Calculated properties

gas-phase reaction Pd(PMe3)4 → Pd(PMe3)3 + PMe3; PBE0-D3(BJ); reactant Pd-P distance to the leaving group 2.307 Å; total bond order to the leaving ligand (Wiberg-Mayer analysis) 0.41; relaxed force constant of the breaking bond 122 N/m; atoms-in-molecules (AIM) charge on the leaving ligand in the reactant 0.09 e; electronic dissociation energy to frozen fragments 139 kJ mol⁻¹
m-HfO2, defect pair of a Zr dopant on a Hf site and a H interstitial, net spin 1 μB at charge 0 and 0 μB at charge -1, in a metastable form at charge 0; HISS (remark: one charge is never the lowest (negative U); one vibration describes it poorly; the host also self-traps holes; such barriers missed their lab check, and real ones can be far lower); classical hole capture barrier at charge -1 from the configuration coordinate diagram 0.50 eV; Eb (Marcus), hole capture, q = -1 0.18 eV
bare Mo(110), C atom (bonded to 2 H and 2 C; C-C 1.52 Å) of intact adsorbed BuNH2, coverage 0.89 per nm²; r2SCAN+rVV10; C–H bond length 1.10 Å; vertical position with respect to the top non-H surface atom prior to adsorption 3.8 Å
IrO(MeCp) adsorbed on Ir(211); optB88-vdW//rev-vdW-DF2 (remark: the same calculation in rev-vdW-DF2 missed its lab check); ΔE_form (ref. Ir(s), CH4(g), H2O(g), H2(g)) 4.81 eV
Hf0.5Zr0.5O2:Al (Pca2₁, 6.25% cation-site substitution, 1.56% of O sites vacant for charge balance), (001) film at -2% biaxial strain, one quasi-random Hf15Zr15Al2O63 cell, uniform polarization reversal with oxygen crossing the cation planes, through Pbcm; r2SCAN+rVV10; average volume per cation in the transition-state structure 32.00 Å^3; calculated energy band gap (at the transition state) 3.74 eV
HF2⁻-mediated Si–Ge bond breaking with NH4⁺ participation in the SiGe model compound SiH2(GeH3)-GeH3 in water, 3 further explicit waters, etchant at 1 mol/L, its parts already together, associative path; LC-ωPBE-D3(BJ)/SMD//B3LYP-D4 (remark: this method missed its lab check; the change with temperature is unreliable; rough, as its top isn't a saddle; ωB97M-V's barriers for Ge and SiGe are far above those from measured etch rates); log10 of the Eyring rate constant per bond (s⁻¹) at 80 °C and 1 M preassociated etchant -4.3
bare Ru(0001), dicarbonyl(cyclopentadienyl)(ethyl)ruthenium adsorbed on a full inhibitor layer of acetylacetone (enol) (bound by Hacac → C5H7O2* + ½ H2; 2.5 per nm²), less one molecule per cell,, 1.57 nm² cell; transition-state theory on optB88-vdW//r2SCAN+rVV10 (remark: not checked against measurements; it binds more strongly between the inhibitors; rates may be too high at low temperature; with estimated vibrations); molecular desorption activation energy from the local Arrhenius slope at 250 °C 0.88 eV; log10 of the rate constant for non-dissociative desorption in s⁻¹ at 150 °C 7.5; log10 of the rate constant for non-dissociative desorption in s⁻¹ at 250 °C 9.5; log10 of the rate constant for non-dissociative desorption in s⁻¹ at 350 °C 10.8
W5Si3 in I4/mcm, vacancy on the Si sublattice; GGA-PBEsol (remark: the same calculation in r2SCAN missed its lab check on diffusion in compounds); effective defect formation energy in the stoichiometric compound at 300 °C 0.88 eV
amorphous InGaZnO4, Zn atom (bonded to 4 O; 3.22 Å from the defect) at interstitial H (charge -1; as H on metal; nearest metals Zn at 1.6 Å, Zn at 1.8 Å, In at 2.7 Å, In at 2.7 Å and Zn at 3.2 Å); HSE06 on r2SCAN geometries (remark: such values missed their lab check; a learned potential made the glass; usually not the lowest form at this charge; includes a lasting rearrangement of the glass); C_Q (e²qQ/h) of ⁶⁷Zn -15.4 MHz
wurtzite ZnO with Mg on 50% of the cation sites, (0001) film at +2% biaxial strain, one quasi-random Zn24Mg24O48 cell; r²SCAN (remark: not checked against measurements); longitudinal acoustic velocity along c (open circuit) 6.54 km s⁻¹
amorphous SiO2 bearing 4.1 OH groups per square nanometer, C atom (in C7H6O; bonded to H, O and C, and to O of the surface) of reacted benzaldehyde (inserted into a surface Si-O bond), coverage 0.69 per nm²; PBEsol ΔSCF on r2SCAN+rVV10 geometries (remark: not checked against measurements; one small patch, and a learned potential made the glass; the surface is metastable, as it has a lower form; other products may be lower); core-level C 1s binding-energy shift (relative to C bonded to H, O and C in gaseous benzaldehyde) 0.96 eV
amorphous In-Ga-Zn oxide (In:Ga:Zn = 4:1:1), O atom (bonded to 3 In and 1 Ga; 3.52 Å from the defect) at interstitial H (charge -1; as H on metal; nearest metals Zn at 1.8 Å, In at 1.8 Å, In at 2.8 Å, Ga at 2.9 Å and In at 3.0 Å); r²SCAN (remark: not checked against measurements; a learned potential made the glass; usually not the lowest form at this charge; without the cell's charged background, about 0.2 eV higher per unit of positive charge; with the core hole its sign may differ); initial-state O 1s core-level binding energy shift relative to the O average in the defect-free film -0.06 eV; defect-induced initial-state shift in the O 1s binding energy of the same atom -0.10 eV
the aqueous reaction CH3C(O)OOH + [SiH2(OH)(BH3)]⁻ → CH3COOH + [SiH2(OH)(OBH3)]⁻, undissociated molecules at 1 mol/L in pure water, no explicit solvent; PBE0-D3(BJ)/SMD//B3LYP-D4 (remark: checked against only a few measurements); G(products) − G(reactants) at 25 °C -458.5 kJ mol⁻¹
TMSDMA on the clean Cu(111) surface, coverage 1.14 per nm², intact; r2SCAN+rVV10; shortest interfacial N-Cu bond, adsorbate N to substrate Cu 2.32 Å; largest change in Si-N bond length on adsorption 0.068 Å; largest change in C-N bond length on adsorption 0.028 Å
wurtzite AlN in P6_3mc, As dopant on an Al site, charge +1, spin 1/2, about Cs symmetry, nucleus: Al with 4 N at 1.88 to 1.90 Å, 7.71 Å from the atom with the most spin, mean of 2 alike; DD-PBE0 on HSE06 geometries (remark: this charge is never the stable one); ²⁷Al nuclear quadrupole coupling constant (NQCC) 1.76 MHz; Voronoi spin population of the atom 0.002 electrons
gaseous AlCl(NCO), name: chloro(isocyanato)aluminium; binary-encounter-Bethe (BEB) theory on Hartree-Fock orbitals with an ωB97M-V threshold (remark: not checked against measurements); total cross section for ionization by electron impact at 70 eV 9.70 Å²; total cross section for ionization by electron impact at 100 eV 9.50 Å²; total cross section for ionization by electron impact at 200 eV 7.60 Å²; total cross section for ionization by electron impact at 500 eV 4.50 Å²; total cross section for ionization by electron impact at 1000 eV 2.74 Å²
a regular Si-Si bond with added H near the interface of SiO2 on Si(001), 0.2 Å into the amorphous SiO2 from interface 2; HSE (remark: one site in one model; the passivant doesn't stay bonded at the defect; the defect moves or rebonds away from this site; this method missed its lab check); defect level (+1/-1) above EV of silicon 0.81 eV
N on O's site in amorphous In-Ga-Zn oxide (In:Ga:Zn = 2:2:1), at an O site originally bonded to Ga at 1.86 Å, Ga at 1.92 Å, In at 2.17 Å; HSE (remark: a learned potential made the glass; not checked against measurements, and a related check on crystals missed; a single hole may be bound too weakly; one site in one model); Ec − ε(0/+1) 1.20 eV; Ec − ε(-1/0) 1.02 eV; ε(0/+1) − Ev 1.27 eV; ε(-1/0) − Ev 1.46 eV
vacancy of P beside a vacancy of P in the same plane in free-standing monolayer phosphorene; HSE (remark: depends on the cell's size; not checked against measurements); binding energy Eb (neutral pair from neutral constituents, positive if bound) 2.12 eV
(Ca, Si)-codoped w-AlN with Ca on 25% and Si on 25% of cation sites, stress-free, one quasi-random Al24Ca12Si12N48 cell; r2SCAN+rVV10; static dielectric constant perpendicular to c at fixed strain 10.49; static dielectric constant along c at fixed strain 12.37
Ta single atom on pristine 2D hexagonal bilayer SiO2, free-standing; rev-vdW-DF2 on r2SCAN+rVV10 geometries (remark: not checked against measurements; a lower path may be missing; a trap on the path costs more to leave; assumes that the spin changes freely); through-sheet diffusion barrier from where the atom lands 0.93 eV
gas-phase dissociation TaCl4(acac)⁻ → TaCl4⁻ + acac, acac: acetylacetonato; ωB97M-V//ωB97X-D3(BJ) (remark: not checked against measurements; a ground state's spin is unsure); fragmentation energy at 0 K 4.56 eV
gas-phase dissociation Sn(CH2tBu)Cl3⁺ → SnCl3⁺ + CH2tBu; ωB97M-V//ωB97X-D3(BJ) (remark: not checked against measurements; the ion is at best metastable); fragmentation energy at 0 K 1.91 eV
gas-phase dissociative ionization e⁻ + ZnEt(NHMe) → ZnEt + NHMe⁺ (rearranged) + 2 e⁻; PBE0-D3(BJ)//ωB97X-D3(BJ) (remark: not checked against measurements); Eth (thermochemical, 0 K) 9.11 eV